Calculated properties

Q: What does DFT-HSE06 give for Al3Si5N9O [Pbcm]?
A: The V/N is 10.2 Å3/atom.

Task: estimate the optPBE-vdW result for C18H10F3NO6S4 [P-1] (remark: doubtful).
Answer: electron effective mass m* 7.66 m0

Task: estimate the DFT-r2SCAN result for FeRu3 [I4/mmm] (remark: not the ground state).
Answer: D_calc 11.28 g/cm3, average distance from each atom to its closest neighbor 2.634 Å, cell length a 3.725 Å, cell parameter along the c axis 7.617 Å and average distance from the Ru site to its 12 nearest neighbors 2.654 Å

Q: What does DFT-r2SCAN give for Ag2Nb5 [I4/mmm] (biaxially strained by -1.2% in the (110) plane)?
A: The cell length a is 3.362 Å, the cell parameter along the c axis is 21.84 Å, the D_calc is 9.157 g/cm3, the average distance from each atom to its closest neighbor is 2.777 Å, the shortest Ag–neighbor distance in the first coordination shell is 2.763 Å and the first-shell Ag bond distance (max.) is 3.362 Å.

Task: estimate the DFT-HSE06 result for C2MgN4Sn [R-3m].
Answer: computed bandgap 2.67 eV

Q: What does DFT-HSE06 give for CPb2Si11 [Imm2]?
A: The N(E) within ~0.4 eV of E_F is 0.110 states/eV per atom.

Q: What does OFR2 give for BCFeHf [P4/nmm] (+4.5% equibiaxial strain in (001), other strain components zero) (remark: not the ground state)?
A: The magnetization M is 0.31 μ_B/atom.

Task: estimate the HISS result for Al5As3B3P5 [R3m].
Answer: computed bandgap 1.64 eV